We ran PET-OMAD-S (machine-learned potential) on InGaAlP3 (P3m1) (remark: without LO-TO splitting) and found that its maximum zone-center phonon frequency (no LO-TO splitting) is 428 1/cm. When RuIr3 (No. 221) is calculated with HSE06 hybrid DFT, the theoretical VBM–CBM gap is 0.00 eV. When CdTlSbTe (No. 160) is calculated with HSE06 hybrid DFT, the mean atomic volume is 36.4 Å³ per atom. We ran MS-PBEl on Pd2Ag2Al (I4/mmm) and found that its mean atomic volume is 15.4 Å³ per atom. When phosphorus (No. 10) is calculated with rVV10, the lowest q = 0 optical phonon frequency ν_opt (minus sign if imaginary) is 146.2 1/cm. We ran PET-MAD-S 1.6 (machine-learned potential) on CsRbSb2STe3 (P1) and found that its bulk modulus B0 is 9 GPa. When CsRbKIrBr6 (No. 216) is calculated with MS-PBEl, the harmonic average of the effective mass of holes over crystal directions is 3.132 m_e. We ran DFT (PBEsol) on Sr4O2I3Br (No. 8) and found that its E_form is -2.37 eV/atom.